An O atom (neighbours In at 2.16 Å (which has 5 O), In at 2.21 Å (5 O), In at 2.32 Å (5 O), Zn at 2.48 Å (5 O); 1.65 Å from the defect) at an O vacancy (charge +2; the missing O was bonded to 3 In and 1 Zn; nearest metals In at 2.0 Å, Zn at 2.3 Å, In at 2.4 Å, In at 2.7 Å and In at 3.5 Å) in indium zinc oxide (amorphous, 1 In per 3 Zn) was studied in r²SCAN with half a core hole (remark: such values missed their lab check; a learned potential made the glass; includes a lasting rearrangement of the glass), where its O K-edge onset energy relative to that of the same atom in the defect-free cell equals -0.57 eV and its shift of the intensity-weighted mean energy of the O K-edge absorption vs. the same atom with the defect absent equals -1.16 eV.
Ge_W in a-W₃₉Si₂₃N₃₈ (averaged over the different sites) was studied in PBEsol on r²SCAN geometries (remark: not checked against measurements; a learned potential made the glass; some hops don't start from their lowest state; some hops differ from the host atom's; sites were chosen for an easy hop of the host's atom), where its E_bind to an adjacent W vacancy (> 0 for attraction) equals 0.14 eV.
Within PBEsol, MnP-type NiSi with Mo substituted on Ni sites at the (101) twin boundary (one solute per 1.01 nm² of boundary area) (remark: not checked against measurements; the fracture surfaces are metastable) is found to have a ΔW_sep per solute atom (Rice-Wang), solute at the most stable site of either fracture surface, negative for embrittlement of -1.26 eV.
Within r²SCAN molecular dynamics, one impact of a neutral 15 eV Ar atom on Cl-covered monoclinic HfO₂(1̄11) with 2.3 terminal (on-top) and 6.9 bridging Cl per nm² (incident along the normal, aimed at a point 0.1 Å from the highest Hf atom, on a line that passes 0.10 Å from Hf at the top and 1.27 Å from O 1.5 Å below the top, slab at 0 K, depths below the host's highest atom, negative above it) (remark: one trajectory, not a mean) is found to have a projectile KE after 54.8 fs of 3.24 eV, a projectile KE after 68.4 fs of 4.68 eV, a projectile KE after 81.9 fs of 4.94 eV, a projectile KE after 95.1 fs of 5.06 eV, a projectile KE after 108.2 fs of 5.11 eV and a projectile KE after 121.3 fs of 5.11 eV.
Within LAK on r²SCAN geometries, an O atom (neighbours Ga at 1.97 Å (which has 5 O), In at 2.15 Å (6 O), Zn at 2.16 Å (4 O), Ga at 2.27 Å (5 O); 2.45 Å from the defect) at an O vacancy with one H 3.5 Å away (charge -1; as H on metal; the missing O was bonded to 1 Ga and 3 Zn; the metals nearest to the vacant site are Zn at 1.5 Å, Ga at 1.7 Å, Zn at 2.0 Å, In at 3.3 Å and Ga at 3.5 Å) in non-crystalline In–Ga–Zn oxide with [In]:[Ga]:[Zn] = 3:2:1 (remark: such values missed their lab check; a learned potential made the glass; metals trap two of the electrons, and in HSE06 such forms are almost never as stable as charge +1) is found to have a ¹⁷O quadrupole coupling C_Q (eQV_zz/h) of 2.37 MHz and a η (EFG) of 0.75.
the reaction AlH(N(CH3)3)* → AlH* + N(CH3)3* on Al/Cu-terminated η2-CuAl(001) (axes b < c < a) was studied in rev-vdW-DF2 (remark: this method missed its lab check), where its barrier height from the adsorbed reactant to the transition state equals 0.71 eV.
Within HSE06, a strontium-on-aluminum substitution (Sr_Al) in wurtzite AlN (space group #186) (charge +1, spin 1, about Cs symmetry, nucleus: Al with 4 N at 1.87 to 1.90 Å, 4.51 Å from the atom with the most spin, mean of 2 alike) (remark: the isotropic part lacks core polarization) is found to have a ²⁷Al Fermi contact coupling A_iso of 1.85 MHz and a b(²⁷Al) = (A_∥ − A_iso)/2 of 0.80 MHz.
Within r2SCAN, Mg on In's site near the interface of amorphous HfO2 on amorphous In3GaZn2O8 (1.1 Å into the amorphous In3GaZn2O8 from interface 2, at a site bonded to 6 O, Fermi level at the VBM of amorphous In3GaZn2O8, against hcp Mg and tetragonal In) (remark: one site in one model; not checked against measurements) is found to have a defect formation energy E_f for q = -1 of -0.28 eV.
A Zr atom (in C9H17N2Zr; bonded to 2 N and 5 C, and to Si of the surface) of the adsorbed product of the step Si-H* + ZrCp(NMe2)3 → Si-Zr(C5H5)(NMe2)2* + HNMe2 on Si(100)-(2×1):H with H–Si–Si–H dimers (surface coverage 0.85 nm⁻²) was studied in r²SCAN ΔSCF on r²SCAN+rVV10 geometries (remark: not checked against measurements; the product may have lower forms; less sure for a transition metal in a compound), where its Zr 3d5/2 chemical shift relative to Zr bonded to 3 N and 5 C in gaseous cyclopentadienyltris(dimethylamido)zirconium equals -0.21 eV, its initial-state part of the Zr 3d5/2 shift (relative to Zr bonded to 3 N and 5 C in gaseous ZrCp(NMe2)3) equals 1.23 eV and its final-state (screening) part of the Zr 3d5/2 shift (relative to Zr bonded to 3 N and 5 C in gaseous ZrCp(NMe2)3) equals -1.44 eV.
a free-standing TiO₂(110) thin film (rutile, P42/mnm, 6 cation layers) (p(2×1), clean surfaces, 2 Lu on Ti sites plus 1 O vacancy per 38 Å², dopants one cation layer below the surface) was studied in r²SCAN+rVV10 (remark: not checked against measurements; the k-mesh can miss a band edge; 4f levels left out), where its ionisation potential of the dopant-side surface equals 7.93 eV, its ionization energy at the surface far from the dopants equals 7.67 eV, its χ (dopant-side surface) equals 5.52 eV, its electron affinity (E_vac − E_C), far face equals 5.25 eV and its theoretical bandgap energy (counting any surface states) equals 2.4 eV.
the H₂O* + Br* → HBr* + OH* reaction on the tetragonal polymorph of MoSi₂, (110) surface, Mo/Si-terminated was studied in optB88-vdW//rev-vdW-DF2 (remark: the same calculation in rev-vdW-DF2 missed its lab check; the top lies below the separated reactants or products), where its activation barrier with respect to the separately adsorbed reactants equals 0.88 eV.
Within r²SCAN+rVV10, the band of the O-H stretch of weakly hydrogen-bonded OH bonded to Si (the higher in wavenumber of 2 such; 2 modes per cell) at the reacting site after the step O-SiMe3* + AlCl3 → O-AlCl2* + SiMe3Cl (earlier: SiMe3(NMe2) binds at O-H and loses NMe2 as HNMe2) on Q³ α-cristobalite SiO₂(101) surface (4.9 SiOH nm⁻²) (in-plane cell area of 1.6 nm²) (remark: such values missed their lab check in r2SCAN+rVV10; the product may have lower forms) is found to have a lowest harmonic normal-mode frequency within the band of 3739 1/cm and a harmonic vibrational frequency of the band's highest mode of 3763 1/cm.
gaseous Sc(NEtMe)2(OH)⁺ (doublet, rearranged, cation of: bis(ethylmethylamido)(hydroxo)scandium) was studied in ωB97X-D3(BJ), where its stockholder (Hirshfeld) charge on Sc equals 0.66 e and its Sc Hirshfeld spin population equals 0.02.
aqueous-phase Si–N bond scission by F⁻/NH₄⁺ in the SiN_x model cluster Si(NH₂)(OH)₂-N(SiH₃)₂ (1 M pre-complexed etchant, +3 explicit H2O, associative route) was studied in LC-ωPBE-D3(BJ)/SMD//B3LYP-D4 (remark: this method missed its lab check; ωB97M-V's Si-N barriers are far below those from measured etch rates), where its effective activation Gibbs energy at 25 °C (maximum rise above the lowest preceding minimum, reactants included) equals 49.2 kJ mol⁻¹ and its log10 of the pseudo-first-order Eyring rate constant per bond in s⁻¹ at 25 °C and 1 mol/L preassociated etchant equals 4.2.
Within optB88-vdW on rev-vdW-DF2 geometries, an ordered monolayer of the carboxylic acid C7H6O2 (R-COOH → RCOO* + ½ H2, R = phenyl) on bare Ti(0001) (remark: not checked against measurements; r2SCAN+rVV10's magnetism here may be an artefact; a small difference, which magnifies errors; at one density or more, a carboxylate has bent over, and binds through its carbon too; at one density or more, without spin, though the layer may be magnetic) is found to have a reaction energy ΔE_r per molecule inserted into the monolayer (from 3.37 to 3.85 molecules/nm², negative if downhill) of -4.9 eV and a reaction energy ΔE_r per molecule inserted into the monolayer (from 3.85 to 4.49 molecules/nm², negative if downhill) of -6.0 eV.
Within HSE06 on r²SCAN geometries, a Zn atom (bonded to 4 O; 3.32 Å from the defect) at interstitial H (charge -1; as H on metal; nearest metals In at 1.9 Å, In at 2.0 Å, Zn at 2.8 Å, In at 2.9 Å and Zn at 3.1 Å) in indium zinc oxide (amorphous, 1 In per 2 Zn) (remark: such values missed their lab check; a learned potential made the glass; usually not the lowest form at this charge) is found to have a C_Q(⁶⁷Zn) of -21.2 MHz.
The ligand transfer F* + GaCl3 → Cl* + GaFCl2, which hands Cl to a top La atom (originally bonded to 9 F) on LaF₃ surface with (0001) orientation (surface area of 1.33 nm² per cell) was studied in r²SCAN+rVV10, where its Cl-La separation at the saddle point (bond formed in the reaction) equals 2.78 angstrom, its Ga-F separation at the saddle point (bond formed in the reaction) equals 1.86 angstrom, its Ga-Cl separation at the saddle point (bond broken in the reaction) equals 3.13 angstrom and its lower bound on the imaginary frequency of the transition state equals 56 1/cm.
germanium-doped BAs (F-43m) with a dopant concentration of 5.7×10²⁰ atoms/cm³ (1.56% of the boron replaced) (non-SOC calculation, ordered array of neutral impurities, host at its undoped r2SCAN lattice constants) was studied in TASK on r²SCAN geometries (remark: the same calculation in HSE06 missed its lab check), where its E_F − E_V equals 1.690 eV.
Within r²SCAN+rVV10, Mg-Hf co-doped wurtzite AlN with 8.33% Mg and 8.33% Hf on the cation sites (ε = -1% (biaxial), (0001) film, Al₄₀Mg₄Hf₄N₄₈ SQS supercell, collective wurtzite-to-wurtzite inversion via the layered-hexagonal geometry) (remark: not checked against measurements) is found to have an energy barrier to polarisation reversal, ΔE_b of 397.1 meV per formula unit, a ΔE(reversed − initial), same dopant site occupancy of 5.3 meV per formula unit and a spontaneous polarisation along c, taken as half the switched charge of 129.8 μC/cm².
A Zn atom (bonded to 4 O; 3.76 Å from the defect) at an O vacancy holding one H (charge -1; as H on metal; the missing O was bonded to 3 In and 1 Zn; nearest metals In at 2.0 Å, In at 2.0 Å, Zn at 2.3 Å, In at 2.5 Å and In at 3.7 Å) in non-crystalline In–Ga–Zn oxide with [In]:[Ga]:[Zn] = 5:1:3 was studied in LAK on r²SCAN geometries (remark: such values missed their lab check; a learned potential made the glass; it may ionize in a larger cell; metals trap two of the electrons, and in HSE06 such forms are almost never as stable as charge +1), where its C_Q(⁶⁷Zn) equals 19.1 MHz.
An ordered monolayer of the thiol C7H8S (R-SH → RS* + ½ H2, R = benzyl) on pristine (111) facet of Al (3.63 × 10¹⁴ molecules/cm², 1 per cell) was studied in r²SCAN+rVV10 on rev-vdW-DF2 geometries (remark: not checked against measurements), where its substrate work function before coating equals 4.17 eV.
Within HSE06-D3(BJ)//r²SCAN+rVV10, the reaction O-H* + ZnEt2 → O-ZnEt* + C2H6 (first ligand exchange) on OH-terminated 4H-SiC(0001) with one OH per surface Si (in-plane supercell area of 0.98 nm²) (remark: on the hexagonally stacked one of this polytype's two terraces) is found to have a lowest unoccupied eigenvalue of the final-state slab (E_vac = 0, any gas-phase product removed) of -3.16 eV.
ZnS in the cubic F-43m structure with 6.25% of the S atoms replaced by I (1.6×10²¹ cm⁻³) (non-SOC calculation, ordered array of neutral impurities, host at its undoped r2SCAN lattice constants) was studied in TASK on r²SCAN geometries (remark: the same calculation in HSE06 missed its lab check), where its theoretical ΔE_g (undoped host, same electron density, jellium background) equals -0.097 eV.
Within DD-PBE0 on HSE06 geometries, a tantalum-on-titanium substitution (Ta_Ti) in rutile TiO₂ (space group #136) (charge 0, spin 1/2, about C2v symmetry, nucleus: Ti with 6 O at 2.00 to 2.03 Å, with the most spin) (remark: hardly checked against measurements for such a metal; the defect's images may have set the spin's place; the orbital term is left out, and may be large) is found to have a ⁴⁷Ti anisotropic hyperfine coupling b (A∥ = a + 2b) of 10.3 MHz.
the reaction CoCp(CO)2* → Co(cyclo[CCHCHCHCH])(CO)2* + H* on Co/Si-terminated CoSi(100) precovered with 6.4 Cl per nm² (in-plane cell area 1.56 nm²) was studied in harmonic transition-state theory on r²SCAN+rVV10//rev-vdW-DF2 (remark: the same calculation in rev-vdW-DF2 missed its lab check on clean surfaces' barriers; the energy of spin polarization is rev-vdW-DF2's; any barrier to entering the layer is left out; the slab's lower magnetic state isn't used; may be too fast, as any rise to the separated fragments isn't counted), where its log10 of the unblocked reaction probability per gas-surface encounter at 300 °C (no blocking by the layer) equals 0.0.
atomic N adsorbed on β-Si3N4(0001) with 6.0 Cl and 6.0 NH per nm² (coverage 0.67 per nm², reacted: NCl (with Cl from the surface, on Si)) was studied in HSE06-D3//r²SCAN+rVV10 (remark: not checked against measurements; other products may be lower), where its adsorption energy of the reacted state relative to the gas-phase molecule (negative if exothermic) equals -1.65 eV.
Within r²SCAN on HSE06 geometries, a chlorine–nitrogen defect pair (Cl_O–N_O) in monoclinic ZrO₂ (charge +3, spin 1/2, on the O site with 3 Zr at a mean 2.09 Å and the O site with 3 Zr at a mean 2.09 Å, about C1 symmetry, nucleus: Zr with 7 O at 2.03 to 2.28 Å, 3.1 Å from the atom with the most spin) (remark: the isotropic part is numerically unsure by about 3 MHz; the isotropic part lacks core polarization; in a test radical the isotropic part was over 25% off the all-electron value) is found to have a ⁹¹Zr isotropic hyperfine coupling constant of -18.4 MHz.
Within r²SCAN+rVV10//rev-vdW-DF2, the reaction Al(iPr-amd)Cl2* → AlCl2* + iPr-amd* on Al/Cu-terminated θ-CuAl2(101) (iPr-amd: N,N'-diisopropylacetamidinate) (remark: this method puts whole depositions too far uphill) is found to have a surface reaction energy ΔE, each adsorbate in its own cell of 0.30 eV.
Within PBEsol, zinc-doped BeO, hexagonal BN-like polymorph with planarity enforced, 50% cation-site doping (zero stress, one Be₂₄Zn₂₄O₄₈ special quasirandom structure (SQS)) (remark: the same calculation in HSE06 missed its lab check) is found to have a theoretical bandgap energy (counting any defect levels) of 2.3 eV.
A C atom (in CHO2; bonded to H and 2 O) of reacted HCOOH (split into CHO2 (on Zn) and H (on O)) on wurtzite ZnO(101̄0) hydroxylated to 3.0 terminal and 3.0 bridging OH plus 3.0 adsorbed H₂O per nm² (surface coverage 0.75 nm⁻²) was studied in HSE06 ΔSCF on r²SCAN+rVV10 geometries (remark: not checked against measurements; other products may be lower; less sure, as electrons probably drifted into a level that the hole pulls down), where its shift in carbon 1s binding energy from that of carbon bonded to H and 2 O in HCOOH vapour equals -2.39 eV.
Within PBE0-D3(BJ)//ωB97X-D3(BJ), the gas-phase silylation SnCl2 + Si2Cl6 → Sn(SiCl3)Cl + SiCl4 (remark: not checked against measurements) is found to have an enthalpic barrier at 298 K from infinitely separated reactants along the singlet reaction path of 114.4 kJ mol⁻¹.
A tin–vacancy defect pair (Sn_In–V_O) in bixbyite In₂O₃ (In site surrounded by 6 O atoms averaging 2.19 Å away, m_tot(q = +3) = 0 μB, m_tot(q = +2) = 1 μB) was studied in DD-r²SCAN (remark: one charge is never the lowest (negative U); the pair isn't bound at some charges; the host also self-traps holes; such values missed their lab check), where its vertical PL energy, valence band hole captured by the defect at q = +2 equals 1.96 eV.